Simulation summary

Q: What does HSE06 give for Cu2ZnGeSe2Te2 (space group Fmm2, no. 42) (remark: doubtful)?
A: The calculated electronic band gap is 0.25 eV.

Q: What does HISS give for KAg2SbSe4 (space group I-42m, no. 121) (remark: doubtful)?
A: The calculated min. direct gap is 2.238 eV.

Task: estimate the PBEsol+DMFT result for Ba2RuAlO6 (space group Fm-3m, no. 225) (remark: not the ground state).
Answer: calculated electronic band gap 1.08 eV

Task: estimate the r2SCAN result for ordered In0.25Ga0.25Al0.5N (space group I-4, no. 82) (+3% (001) biaxial strain).
Answer: strain energy per atom 14.79 meV per atom and mean in-plane stress (negative in compression) 6.586 GPa

Task: estimate the r2SCAN+D3(BJ) result for Hf2PtS6 (space group P-3m1, no. 164).
Answer: unit-cell parameter a 3.596 Å, unit-cell edge length c 16.98 Å, ρ 6.504 g/cc and mean nearest-neighbour distance 2.488 Å

Task: estimate the PET-OMat-S (machine-learned potential) result for In4Ga2As3Sb3 (space group P3m1, no. 156).
Answer: lowest Γ-point phonon frequency excluding acoustic modes (imaginary reported as negative) 23.65 cm-1

Q: What does HSE06 give for ordered Rb2NaAs0.5P0.5 (space group P-6m2, no. 187) (in the unit cell of K4Na2AsP)?
A: The calculated min. direct gap is 0.989 eV.

Task: estimate the r2SCAN result for Y2CrN (space group R-3m, no. 166) (+1.5% (0001) biaxial strain).
Answer: calculated electronic band gap 0.00 eV